{"formula": "yttrium tetraboride (YB4)", "sg": "P4/mbm, tetragonal", "case": "B vacancy hopping, path: the easiest that leads in all three directions", "xc": "r2SCAN on a learned potential's paths", "activation energy for migration in all three dimensions [eV]": 1.69}
{"formula": "Y3ScO6", "sg": "Cmc2_1, orthorhombic", "case": "Mg substituting for Sc", "xc": "r2SCAN with HSE06 band edges", "(0/1-) CTL above the VBM [eV]": 0.99, "(0/1-) CTL below the CBM [eV]": 4.40}
{"formula": "AgCd2InS4", "sg": "I-42m, tetragonal", "case": "Mn substituting for In", "xc": "r2SCAN+rVV10 with HSE06 band edges", "unpaired electron count at charge +1": 3, "unpaired electron count at charge 0": 4, "unpaired electron count at charge -1": 5}
{"formula": "strontium molybdate (SrMoO4)", "sg": "P2_1/c, monoclinic", "case": "Ho substituting for Sr, growth conditions giving the lowest defect formation energy", "xc": "r2SCAN with HSE06 band edges", "energy of formation for net charge +1 with the electron chemical potential at the VBM [eV]": -3.07, "energy of formation for net charge 0 with the electron chemical potential at the VBM [eV]": 1.70, "energy of formation for net charge -1 with the electron chemical potential at the VBM [eV]": 7.30}
{"formula": "bixbyite indium oxide", "sg": "Ia-3, cubic", "case": "C–C defect pair (C_O–C_O)", "xc": "r2SCAN", "remark": "a level of C_O–C_O may be missing", "association energy for (C_O–C_O)[4+] from C_O[2+] + C_O[2+] (positive means attraction) [eV]": 3.20}
{"formula": "SrGa2As2", "sg": "P2/m, monoclinic", "case": "Te substituting for As, Wyckoff 2n, x = 0.26, y = 0.5, z = 0.53, optimum growth conditions for this defect to form", "xc": "r2SCAN with HSE06 band edges", "energy of formation for net charge +1 with the electron chemical potential at the VBM [eV]": 1.11, "energy of formation for net charge 0 with the electron chemical potential at the VBM [eV]": 1.93, "energy of formation for net charge -1 with the electron chemical potential at the VBM [eV]": 2.81}
{"formula": "CaTiTeO6", "sg": "P312, trigonal", "case": "Ti antisite on the Te site", "xc": "r2SCAN with HSE06 band edges", "remark": "further charges may be stable", "(1-/2-) CTL above the VBM [eV]": 1.93, "(1-/2-) CTL below the CBM [eV]": 2.36}
{"formula": "Cu2CdGeTe4", "sg": "I-42m, tetragonal", "case": "Cu monovacancy", "xc": "r2SCAN+rVV10 with HSE06 band edges", "(0/1-) CTL above the VBM [eV]": 0.04, "(0/1-) CTL below the CBM [eV]": 0.65}
{"formula": "Ba2Nb2O7", "sg": "Cmc2_1, orthorhombic", "case": "Ti substituting for Nb, 4a site at (0, 0.44, 0.99)", "xc": "HSE06", "(2+/1+) CTL above the VBM [eV]": 1.02, "(2+/1+) CTL below the CBM [eV]": 3.24, "(1+/1-) CTL above the VBM [eV]": 1.09, "(1+/1-) CTL below the CBM [eV]": 3.17}
{"formula": "Nb8Ru(101) surface", "sg": "I4/mmm, tetragonal", "case": "3 Nb termination above Nb2Ru", "xc": "r2SCAN", "directionally averaged tensile surface stress [N/m]": 2.2}
{"formula": "high-temperature barium germanate", "case": "N substituting for O, 4a site at (0.21, 0.29, 0.95)", "xc": "r2SCAN with HSE06 band edges", "(2+/1+) CTL above the VBM [eV]": 1.13, "(2+/1+) CTL below the CBM [eV]": 4.36, "(1+/0) CTL above the VBM [eV]": 1.64, "(1+/0) CTL below the CBM [eV]": 3.85, "(0/1-) CTL above the VBM [eV]": 2.31, "(0/1-) CTL below the CBM [eV]": 3.17}
{"formula": "SrGa2Te4(001) surface", "sg": "Cccm, orthorhombic", "case": "half a plane of Sr termination above Te, from the bulk band edges", "xc": "r2SCAN+rVV10", "IP [eV]": 4.06}
{"formula": "Ag2CdSiSe3S", "sg": "Cm, monoclinic", "case": "F substituting for S", "xc": "HSE06", "(1+/1-) CTL above the VBM [eV]": 1.19, "(1+/1-) CTL below the CBM [eV]": 0.33}
{"formula": "MgCl2·H2O", "sg": "Pnma", "case": "(102) surface, ending in half a plane of Cl over Cl", "xc": "r2SCAN+rVV10", "surface formation energy [J m⁻²]": 0.33}
{"formula": "Be2GeSiP4", "sg": "I-4, tetragonal", "xc": "r2SCAN", "formation energy [eV/atom]": -0.40}
{"formula": "(YxLu1−x)2O3 (x = 0.896)", "sg": "Ia-3, cubic", "case": "randomly mixed alloy", "xc": "HSE06", "calculated fundamental gap including spin–orbit effects [eV]": 5.46, "calculated minimum direct band gap [eV]": 5.68, "calculated bowing constant of the band gap [eV]": 0.17, "optical bowing coefficient including spin–orbit interaction [eV]": 1.59}